First-principles data

Q: What does PET-OMat-S (machine-learned potential) give for TaNbAs₂Se₂ in C2/c?
A: The bulk modulus is 107 GPa.

Q: What does PET-OMat-S (machine-learned potential) give for Ni₂AuIn in P6mm?
A: The bulk modulus is 109 GPa.